formula; theory; remark; helper-assisted transition-state energy on nitride [eV]; ratio of additive-assisted to total nitride etch rate; additive-assisted transition-state energy on oxide [eV]; decimal logarithm of the rate of nitride etching in nm per minute; log10 of the selectivity toward nitride
HF with trifluoroacetic acid, 250 °C, 10000 Pa; PySCF (B3LYP, small basis); the pressure is the additive's, beside 1,000 Pa of HF; -0.44; 0.87; 0.11; -1.32; 2.67